formula, space group, theory, remark, enthalpy of mixing ΔH_mix from the P4/mmm end members CdSn₃Te₄ and ZnSn₃Te₄ [meV/atom]
Sn₆CdZnTe₈, "I4/mmm, No. 139", DFT (PBEsol), doubtful: the cell and its end members may not have kept one structure, -0.246